Simulation summary

r2SCAN and r2SCAN+rVV10 gives O3 Sn1 Ti1 (space group P21/m) a highest polar longitudinal frequency of 851 cm-1.

r2SCAN and r2SCAN+rVV10 predicts that Ga3AlSb4 (space group P-43m) has a highest polar longitudinal frequency of 324 cm-1.

r2SCAN and r2SCAN+rVV10 gives AgCu2NbSe4 (space group P-42m) a highest polar longitudinal frequency of 313 cm-1.

r2SCAN and HSE06 predicts that Na1 Nd2 O6 Os1 (space group P21/c) has a highest polar longitudinal frequency of 689 cm-1.

r²SCAN predicts that YPS (space group Pnma) has a highest polar longitudinal frequency of 393 cm-1.

r²SCAN gives Lu2 O4 Sr1 (space group Cmcm) a highest polar longitudinal frequency of 626 cm-1.

r2SCAN+U and HSE06 gives Cr1 Lu1 O3 (space group Pnma) a highest polar longitudinal frequency of 735 cm-1.

r²SCAN predicts that Sc2 Se3 (space group C2/m) has a highest polar longitudinal frequency of 312 cm-1.

r2SCAN+rVV10 and HSE06 gives Br1 Eu1 I1 (space group Pnma) a highest polar longitudinal frequency of 153 cm-1.

r²SCAN predicts that B2 Li3 O6 Sc1 (space group P21/c) has a highest polar longitudinal frequency of 1413 cm-1.

r²SCAN predicts that α-P3N5 (space group C2/c) has a highest polar longitudinal frequency of 1537 cm-1.

r2SCAN and HSE06 gives pyrochlore Eu2Sn2O7 a highest polar longitudinal frequency of 676 cm-1.

r²SCAN gives B1 Dy3 O9 W1 (space group P63) a highest polar longitudinal frequency of 1384 cm-1.

r²SCAN gives HoAlO3 perovskite a highest polar longitudinal frequency of 763 cm-1.

r2SCAN+U and HSE06 gives Ba3 Cr2 Mo1 O9 (space group P63/mmc) a highest polar longitudinal frequency of 724 cm-1.

r²SCAN predicts that Mo2 O8 Sm1 Tl1 (space group P4/nnc) has a highest polar longitudinal frequency of 927 cm-1.